Calculations on monoclinic WCaSrBaO6 (space group Cm) with r2SCAN yield an electron occupation of the 5p subshell per barium atom of 5.9, a normalized first moment of the occupied Ba 5p projected density of states about the VBM of -10.35 eV, an electron occupation of the 5d subshell per tungsten atom of 3.0, a normalized first moment of the occupied W 5d projected density of states about the VBM of -3.80 eV, an electron occupation of the 2p subshell per oxygen atom of 5.1 and a normalized first moment of the occupied O 2p projected density of states about the VBM of -1.75 eV.
With r2SCAN, we obtain for trigonal Ga2Ta4CN (space group P-3m1) an electron occupation of the 5d subshell per tantalum atom of 3.7, an EF-referenced center of mass of the occupied Ta 5d partial DOS of -3.46 eV, an electron occupation of the 4s subshell per gallium atom of 1.1, an EF-referenced center of mass of the occupied Ga 4s partial DOS of -7.11 eV, an electron occupation of the 4p subshell per gallium atom of 2.2 and an EF-referenced center of mass of the occupied Ga 4p partial DOS of -3.85 eV.
Calculations on orthorhombic Cu2BaGe2O7 (space group Pnma) with r2SCAN+U yield an electron occupation of the 4p subshell per germanium atom of 1.0, a normalized first moment of the occupied Ge 4p projected density of states about the VBM of -4.37 eV, an electron occupation of the 2p subshell per oxygen atom of 5.1 and a normalized first moment of the occupied O 2p projected density of states about the VBM of -2.75 eV.
With r2SCAN, we obtain for trigonal AlScCu2O4 (space group P-3m1) an electron occupation of the 2p subshell per oxygen atom of 5.1 and a normalized first moment of the occupied O 2p projected density of states about the VBM of -4.65 eV.
With r2SCAN+rVV10, we obtain for orthorhombic Cs4H2ClF (space group Imma) an electron occupation of the 2p subshell per fluorine atom of 5.8 and a normalized first moment of the occupied F 2p projected density of states about the VBM of -2.92 eV.
With r2SCAN+rVV10, we obtain for NaSrAcCl6 (space group P42nm) an electron occupation of the 6d subshell per actinium atom of 1.5, an electron occupation of the 5f subshell per actinium atom of 0.5, a normalized first moment of the occupied Ac 5f projected density of states about the VBM of -0.89 eV, an electron occupation of the 3p subshell per chlorine atom of 5.6 and a normalized first moment of the occupied Cl 3p projected density of states about the VBM of -0.95 eV.
With r2SCAN+rVV10, we obtain for orthorhombic Rb2Te3 (space group Pnma) an electron occupation of the 4p subshell per rubidium atom of 6.0, a normalized first moment of the occupied Rb 4p projected density of states about the VBM of -11.26 eV, an electron occupation of the 5s subshell per tellurium atom of 1.9, a normalized first moment of the occupied Te 5s projected density of states about the VBM of -10.55 eV, an electron occupation of the 5p subshell per tellurium atom of 4.5 and a normalized first moment of the occupied Te 5p projected density of states about the VBM of -2.01 eV.
With r2SCAN+U, we obtain for rhombohedral cobalt orthotellurate (space group R3) an electron occupation of the 3d subshell per cobalt atom of 7.2, a normalized first moment of the occupied Co 3d projected density of states about the VBM of -2.65 eV, an electron occupation of the 5s subshell per tellurium atom of 0.7, a normalized first moment of the occupied Te 5s projected density of states about the VBM of -10.44 eV, an electron occupation of the 5p subshell per tellurium atom of 1.2 and a normalized first moment of the occupied Te 5p projected density of states about the VBM of -6.40 eV.
Calculations on tetragonal V4Y3SrO16 (space group P-4m2) with r2SCAN yield an electron occupation of the 4d subshell per yttrium atom of 1.1, an EF-referenced center of mass of the occupied Y 4d partial DOS of -2.49 eV, an electron occupation of the 3d subshell per vanadium atom of 2.9, an EF-referenced center of mass of the occupied V 3d partial DOS of -2.93 eV, an electron occupation of the 2p subshell per oxygen atom of 4.8 and an EF-referenced center of mass of the occupied O 2p partial DOS of -1.87 eV.
With r2SCAN+rVV10, we obtain for tetragonal PdTlPS4 (space group I4/mcm) an electron occupation of the 6s subshell per thallium atom of 2.0, a normalized first moment of the occupied Tl 6s projected density of states about the VBM of -4.10 eV, an electron occupation of the 6p subshell per thallium atom of 0.9, an electron occupation of the 4d subshell per palladium atom of 8.9, a normalized first moment of the occupied Pd 4d projected density of states about the VBM of -2.41 eV and an electron occupation of the 3p subshell per phosphorus atom of 2.8.
Calculations on tetragonal Ni2TlCs2F7 (space group I4/mmm) with r2SCAN+U yield an electron occupation of the 3d subshell per nickel atom of 8.1, a normalized first moment of the occupied Ni 3d projected density of states about the VBM of -2.43 eV, an electron occupation of the 2p subshell per fluorine atom of 5.7 and a normalized first moment of the occupied F 2p projected density of states about the VBM of -2.94 eV.
With r2SCAN+rVV10, we obtain for rhombohedral ordered CdTe0.8S0.2 (space group R3m) an electron occupation of the 4d subshell per cadmium atom of 10, a normalized first moment of the occupied Cd 4d projected density of states about the VBM of -8.40 eV, an electron occupation of the 5s subshell per tellurium atom of 1.9, a normalized first moment of the occupied Te 5s projected density of states about the VBM of -10.87 eV, an electron occupation of the 5p subshell per tellurium atom of 5.1 and a normalized first moment of the occupied Te 5p projected density of states about the VBM of -2.08 eV.
With r2SCAN+rVV10, we obtain for C16H19BrO2S (space group P-1) an electron occupation of the 2p subshell per carbon atom of 2.8, a normalized first moment of the occupied C 2p projected density of states about the VBM of -4.87 eV, an electron occupation of the 1s subshell per hydrogen atom of 0.7, a normalized first moment of the occupied H 1s projected density of states about the VBM of -5.09 eV, an electron occupation of the 2p subshell per oxygen atom of 4.5 and a normalized first moment of the occupied O 2p projected density of states about the VBM of -3.96 eV.
Calculations on tetragonal CuGdOS (space group P4/nmm) with r2SCAN yield an electron occupation of the 5d subshell per gadolinium atom of 1.3, a normalized first moment of the occupied Gd 5d projected density of states about the VBM of -4.19 eV, an electron occupation of the 4f subshell per gadolinium atom of 7.1, a normalized first moment of the occupied Gd 4f projected density of states about the VBM of -4.35 eV, an electron occupation of the 3d subshell per copper atom of 9.8 and a normalized first moment of the occupied Cu 3d projected density of states about the VBM of -2.11 eV.
Calculations on NaCe3GeS7 (space group P63) with r2SCAN yield an electron occupation of the 5d subshell per cerium atom of 1.7, an electron occupation of the 4f subshell per cerium atom of 1.2, a normalized first moment of the occupied Ce 4f projected density of states about the VBM of -0.25 eV, an electron occupation of the 4s subshell per germanium atom of 1.2, a normalized first moment of the occupied Ge 4s projected density of states about the VBM of -10.92 eV and an electron occupation of the 4p subshell per germanium atom of 2.1.
Calculations on ScMgPdAu (space group F-43m) with r2SCAN yield an electron occupation of the 3d subshell per scandium atom of 1.9, an EF-referenced center of mass of the occupied Sc 3d partial DOS of -2.45 eV, an electron occupation of the 4d subshell per palladium atom of 9.5, an EF-referenced center of mass of the occupied Pd 4d partial DOS of -3.18 eV, an electron occupation of the 5d subshell per gold atom of 9.7 and an EF-referenced center of mass of the occupied Au 5d partial DOS of -5.31 eV.